With WC, we obtain for AuMg₃Ca₂ (R3̄m) a formation enthalpy of -0.33 eV per atom. Calculations on Ga₃InAu₂Ti₂ (Fmmm) with r2SCAN meta-GGA yield a formation enthalpy of -0.36 eV per atom. Calculations on In₂Ru₂LaB (P4/mmm) with SCAN yield a formation enthalpy of -0.47 eV per atom. Calculations on AgRbF₂ (R3̄m) with r2SCAN+D4 (remark: doubtful: it includes the strain energy of another functional's geometry) yield a formation enthalpy of -1.95 eV per atom. Calculations on Sb₂OSTe (C2/m) with SevenNet-0+D3(BJ) (machine-learned potential) yield a formation enthalpy of -0.58 eV per atom. Calculations on YScInN3 (Imm2) with r2SCAN+rVV10 yield a formation enthalpy of -1.43 eV per atom. Calculations on Ti₂NbTaC₃ (R3m) with WC (remark: doubtful: it includes the strain energy of another functional's geometry) yield a formation enthalpy of -0.78 eV per atom. Calculations on Li4BaP2 (R-3m) with r2SCAN meta-GGA yield a formation enthalpy of -0.96 eV per atom. With HSE06 hybrid DFT, we obtain for Sn₃Te (P4/mmm) (remark: doubtful: it includes the strain energy of another functional's geometry) a formation enthalpy of -0.03 eV per atom. Calculations on CrAg3Te4 (P-43m) with HSE06 hybrid DFT yield a formation enthalpy of -0.08 eV per atom. With PET-OMat-S (machine-learned potential), we obtain for GaAg₃La (Cm) a formation enthalpy of -0.29 eV per atom. Calculations on Mo6Sn2O (Fm-3m) with r2SCAN+rVV10 yield a formation enthalpy of -0.08 eV per atom. Calculations on Pb₂RbCsBr₆ (Pmn2₁) with MACE-MPA-0 (machine-learned potential) yield a formation enthalpy of -1.46 eV per atom. Calculations on Ag2Sb (Fm-3m) with HSE06 hybrid DFT yield a formation enthalpy of 0.07 eV per atom. With MS2, we obtain for Al₄CuPt₂ (P4/mmm) (remark: doubtful: it includes the strain energy of another functional's geometry) a formation enthalpy of -0.74 eV per atom. Calculations on TlLiSSe (Cc) with PET-OMat-S (machine-learned potential) yield a formation enthalpy of -0.63 eV per atom.